compound  space group  case  functional  ¹⁴N Fermi contact hyperfine constant [MHz]  dipolar hyperfine coupling T of ¹⁴N (A∥ = A_iso + 2T) [MHz]  ¹⁴N nuclear quadrupole coupling constant [MHz]  asymmetry parameter of the electric-field-gradient (EFG) tensor  spin density integrated over the atom's Voronoi cell [electrons]  net s-electron spin within the atom's projector augmented-wave sphere [electrons]
wurtzite AlN  P63mc  Be on Al's site next to Si on Al's site, charge +1, spin 1/2, about Cs symmetry, nucleus: N with 4 Al at 1.89 Å, 2.89 Å from the atom with the most spin  HSE06 hybrid DFT  3.60  2.56  0.20  0.39  0.044  0.002